Crystal	Symmetry	Case	Theory	Result
monoclinic LaGaTe₂	P2₁/m, no. 11	start: r²SCAN	G0W0 from r2SCAN	min. E_g^dir (G0W0, r2SCAN start) 1.67 eV; ΔE_g (direct minus fundamental, G0W0 from r²SCAN) 0.06 eV
orthorhombic ScInTe₃	Cmc2₁, no. 36	-	hybrid DFT (HSE06)	net magnetization 0.00 μB/atom
orthorhombic CaGa₂S₄ (calcium gallium sulfide)	Cccm, no. 66	-	a photodiode's simulation (drift-diffusion, with HSE06's gap and AMSET on r2SCAN's bands)	photodetector bandwidth 6.61 GHz; η × f_3dB 6.61 GHz; J_sat 633.1 A/cm²; photodiode quantum efficiency (QE) at 213 nm 100 %
rhombohedral CoSc₇Cl₁₂	R3̄, no. 148	-	r2SCAN+rVV10	ρ_calc 2.92 g/cm^3; decomposition energy (negative if stable) -44 meV atom⁻¹; cohesive energy (E_coh) 4.65 eV atom⁻¹